DFT-HSE06 predicts that Sn substituting for As (site 1 of 7) in InAl7As7Sb (Cm) (1 in 21) (remark: doubtful: it includes the strain energy of another functional's geometry) has a substitution energy of 2.83 eV.
MACE-MPA-0 (machine-learned potential) predicts that an Al substitutional on Si (Al_Si) (site 2 of 2) in monoclinic Mg3N8Si3Y2 (Pm) (1-in-6 replacement) has a substitution energy of 0.27 eV.
PET-OMat-S+D3(BJ) (machine-learned potential) gives a Ge substitutional on N (Ge_N) (6-fold site) in wurtsalt N2ZnZr (1-in-18 replacement) a substitution energy of 4.04 eV.
DFT-HSE06 predicts that a Ni substitutional on Co (Ni_Co) in cubic Co4IrZr (F-43m) (1-in-16 replacement) (remark: doubtful: it includes the strain energy of another functional's geometry) has a substitution energy of -1.21 eV.
DFT-r2SCAN gives a Sb substitutional on Pt (Sb_Pt) in tetragonal AgPt2Se4 (I41/amd) (1-in-8 replacement) a substitution energy of 0.95 eV.
DFT (LDA) predicts that a Pb substitutional on Al (Pb_Al) in L12 titanium trialuminide (1-in-24 replacement) (remark: doubtful: it includes the strain energy of another functional's geometry) has a substitution energy of 1.88 eV.
DFT-r2SCAN predicts that a Sr substitutional on Ba (Sr_Ba) in orthorhombic Ba2O5Sc2 (Pbam) (1-in-8 replacement) has a substitution energy of -0.01 eV.
MS0 gives a Ga substitutional on Hg (Ga_Hg) in tetragonal Cd2HgMgTe4 (I-42m) (1-in-4 replacement) (remark: doubtful: it includes the strain energy of another functional's geometry) a substitution energy of 0.54 eV.